DFT results

According to r2SCAN+rVV10, Ag3ReI2Cl6 (space group C2/m) has an energy of formation of -0.65 eV per atom.